DFT results

| formula | symmetry | case | functional | remark | result |
|---|---|---|---|---|---|
| Sc substituting for one Ru atom 3.9 Å beneath the stepped Ru(10-15) surface | - | - | r2SCAN+rVV10 on rescaled rev-vdW-DF2 geometries | the same calculation in rev-vdW-DF2 missed its lab check on pure metals | E_f(Sc_Ru) with respect to solid Sc and Ru -0.56 eV |
| dissociation step *CH3NH → *CH3 + *NH on the (111) facet of Pt | - | - | harmonic transition-state theory on rev-vdW-DF2 | this method missed its lab check on barriers | base-10 logarithm of the forward reaction rate constant in s⁻¹ at 200 °C -4.7; base-10 logarithm of the forward reaction rate constant in s⁻¹ at 300 °C -1.6; base-10 logarithm of the forward reaction rate constant in s⁻¹ at 400 °C 0.7; log10 of the reverse rate constant in s⁻¹ at 300 °C, per site at unit coverages -5.1 |
| reaction MoH2Cp2* → MoHCp2* + H* on Mo(321) precovered with 10.8 O per nm² | - | 1.67 nm² of surface per periodic cell | rev-vdW-DF2 | this method missed its lab check on clean surfaces' barriers; an adsorbate's ring lies on the surface, and has nearly left its metal; an adsorbed state may be short-lived; it may split as it lands; no saddle, as the path falls straight to the products; the top lies below the separated reactants or products | barrier along the proposed path, relative to the adsorbed reactant -0.01 eV |
| Bi cluster with 2 atoms on a free-standing MoS2 single layer containing V_S at one in 16 top S sites | - | lowest-energy structure found, unreacted with the surface | PBEsol | the same calculation in r2SCAN+rVV10 missed its lab check; the flat form isn't level | E_bind per atom, free-atom reference (positive = stable) 2.41 eV |
| θ-TaN(0001), with a full layer of NH in the places of the next N | - | reaction N-Ta(NtBu)(NEt2)2* + NH2 → N-Ta(NtBu)(NEt2)(NEtCHMe)* + NH3 (hydrogen abstraction by a radical; following N-H* + Ta(NtBu)(NEt2)3 → N-Ta(NtBu)(NEt2)2* + HNEt2; the grafted Ta is bonded to one N of the surface), 0.89 nm² cell | transition-state theory on r2SCAN+rVV10 | not checked against measurements; a structure isn't fully relaxed; its electronic state is in doubt | decadic logarithm of the rate per available site in 1/s, from the gas phase over the barrier, at 1 Torr and 400 °C 4.8 |
| NiAl | Pm-3m | randomly placed Sn atoms on Al sites, 11.8 per 100 lattice sites, or 24% of the Al sites, atoms at rest, averaged over directions | LDA + Kubo-Greenwood on PBEsol geometries | - | residual resistivity ρ_0 9.4 micro-ohm cm; specific residual resistivity of the defects ρ_0/c 0.80 μΩ cm per % of sites |
| single adatom of Al on a one-layer-thick WSe2 sheet | - | - | r2SCAN+rVV10 | this method missed its lab check on metal adatoms; the program warned about an electronic state | adatom adsorption energy, E_ads = E(slab+atom) − E(slab) − E(atom) -1.003 eV |
| amorphous phase of In-Ga-Zn-O with 10:1:1 cation stoichiometry | - | Ga atom (neighbours O at 1.80, 1.83 and 1.87 Å; H at 1.64 Å; nearest metal Zn at 3.12 Å; 1.64 Å from the defect) at an O vacancy holding one H (charge +1; as H on metal; the missing O was bonded to 3 In and 1 Ga; nearest metals Ga at 1.9 Å, In at 2.3 Å, In at 2.5 Å, In at 2.8 Å and In at 3.5 Å) | r2SCAN ΔSCF | not checked against measurements; a learned potential made the glass; without the cell's charged background, about 0.2 eV higher per unit of positive charge | Ga 2p binding energy relative to the average for gallium in the defect-free film 0.30 eV |
| amorphous In-Ga-O with In:Ga = 3:1 | - | In atom (bonded to 5 O; 3.39 Å from the defect) at an O vacancy holding two H (charge 0; as two H on metals; the missing O was bonded to 3 In and 1 Ga; nearest metals Ga at 2.1 Å, In at 2.2 Å, In at 2.2 Å, In at 2.3 Å and In at 3.6 Å) | r2SCAN | such values missed their lab check, which had only other elements; a learned potential made the glass | ¹¹⁵In C_Q -77 MHz; η (EFG) 0.86 |
| initially clean GaAs(110) after adsorption of 8.9 Cl atoms per nm² | - | removal of one surface atom as GaCl3(g), simulation cell with a 1.35 nm² cross-section parallel to the surface | RPBE//r2SCAN+rVV10 | not checked against measurements; a rebuilt layer, which a real surface needn't reach; an upper bound | removal energy of the most easily removed site found, with surface species providing any ligands -0.06 eV |
| reaction HfH(cyclo[CCHCHCHCH])(NH)Cl* → Hf(cyclo[CCHCHCHCH])(NH)Cl* + H* on Hf/N-terminated HfN(100) | - | - | RPBE//rev-vdW-DF2 | - | energy barrier for the surface reaction from the adsorbed initial state 0.38 eV |
| NH2-functionalized reconstructed α-cristobalite SiO2(101) after adsorbing 3.7 HF per square nanometre | - | simulation cell with a 1.63 nm² cross-section parallel to the surface | HSE06//r2SCAN+rVV10 | the surface is metastable, as it has a lower form | valence band maximum of the slab's upper half relative to vacuum -6.51 eV; LUMO level of the upper half of the slab relative to vacuum -0.69 eV |